Computed values

We ran r²SCAN on an Al atom occupying a Cd lattice site (Al_Cd) (site 4 of 4) in rhombohedral Cd₄ZnS₄Te [#160] (1 out of 16) and found that its substitution energy E_sub is 0.1 eV.